Simulation summary

| formula | space group | system | theory | calculated bandgap energy [eV] | expt. |
|---|---|---|---|---|---|
| InRh2Ba | P63/mmc, #194 | (10-10) slab, 12.0 Å thick layer | HISS | 0.0 | - |
| AgAu2PdCa4 | R-3m, #166 | - | HSE | 0.0 | - |
| Pd3AuIn | Cmcm | - | HSE | 0.0 | - |
| YLuO4 | Cm, #8 | - | HSEsol+SOC | 5.7 | - |
| Ni4Co | I4/m, #87 | (101) slab, 8.8 Å thick layer | r²SCAN | 0.0 | - |
| Al5P3AsSb | R3m, #160 | (11-20) slab, 4.0 Å thick layer | r²SCAN+rVV10 | 2.2 | - |
| Hf5AlPb2 | - | (101) film, about 7 Å thick, with Sn for the outermost Pb | GGA-PBEsol | 0.0 | - |
| NiRh7 | Immm, #71 | - | PBEsol+DMFT | 0.0 | - |
| NbCrN | P4/nmm | (110) surface, 4.2 Å film | mBEEF | 0.0 | - |
| Sc3O | P6322, #182 | (11-20) slab, 8.4 Å thick layer | r²SCAN | 0.0 | - |
| PbZnF6 | R-3, #148 | (10-10) slab, 4.6 Å thick layer | GGA-PBEsol | 0.4 | - |
| Ag4LaBa3 | P4/mmm, #123 | (110) slab, 11.1 Å thick layer | HSE | 0.0 | - |
| Cr3B2 | P4/mbm, #127 | (101) slab, 7.6 Å thick layer | HSE | 0.0 | bulk Cr3B2 (phase not stated): band gap 0 eV (metallic, no gap) |
| Ga3Pt2La2Ge3 | C2, #5 | - | GGA-PBEsol | 0.0 | - |
| SnGeSe2S | P21, #4 | - | rev-vdW-DF2 | 0.8 | - |
| GaPdLa2 | P4/mmm, #123 | (110) slab, 12.9 Å thick layer | DFT-LDA | 0.0 | - |
| Mo4Te5Se2S | - | isolated sheet | r²SCAN | 1.2 | - |
| GaAlMgO4 | Imma, #74 | - | SG4 | 3.9 | - |
| PtTi2ScN | I4/mcm, #140 | - | HISS | 0.0 | - |
| AlGa2Pd2 | - | (10-10) slab, ≈11-Å-thick layer with the outermost Ga substituted by Zn, indices in the ordered crystal's lattice basis | HSEsol | 0.0 | - |
| Al5Cu2Co2Ru | Amm2, #38 | - | HSE | 0.0 | - |
| Ga3CuGd | I4mm, #107 | (100) slab, 4.1 Å thick layer | HSE | 0.0 | - |
| K2HfH6 | P-62m | - | GW (G0W0@HSE06) | 6.3 | - |
| Bi2STeI2 | Pm, #6 | isolated sheet, 3-layer stack | HISS+SOC | 0.2 | - |
| Pt5P2 | C2/c, #15 | - | DFT-LDA | 0.0 | - |
| InAl3Mo2Sc | Fmm2, #42 | - | HSE | 0.0 | - |
| Al2Ga4Ag2Mg3 | P-3m1, #164 | (0001) slab, 12.2 Å thick layer | GGA-PBEsol | 0.0 | - |
| SnZrS4 | P21/m, #11 | - | HISS | 2.3 | - |
| Co5Fe | - | (010) slab, thickness of about 10 Å, with substitution of the outermost Co by Pt | GGA-PBEsol | 0.0 | - |
| NbHfTiC3 | I4mm, #107 | - | r²SCAN | 0.0 | - |
| Ag2NaCl3 | I4/mmm, #139 | (100) slab, 9.7 Å thick layer | HSE | 3.0 | - |
| Nb2Ti3 | I4/mmm, #139 | (001) slab, 14.5 Å thick layer | HSE | 0.0 | - |